First-principles data

As3 Co2 La1 [Pbcm, no. 57]; PET-OMat, harmonic, on a structure that the potential relaxed and DFT didn't; lowest optical phonon at Γ (negative if imaginary) by a learned potential: 55 cm⁻¹; highest phonon at Γ without the LO shift by a learned potential: 270 cm⁻¹; lowest phonon among the waves that double the cell (negative if imaginary) by a learned potential: 30 cm⁻¹; most imaginary phonon (negative, or 0 if there is none) by a learned potential: 0 cm⁻¹; top of the phonon spectrum by a learned potential: 270 cm⁻¹; mean phonon frequency by a learned potential: 159 cm⁻¹
C1 Co6 Pt2 [Fm-3m, no. 225]; r2SCAN meta-GGA; density: 12.45 g/cm³; energy above competing phases: 165 meV/atom; cohesive energy: 5.20 eV/atom; states at Fermi level: 0.73 per eV per atom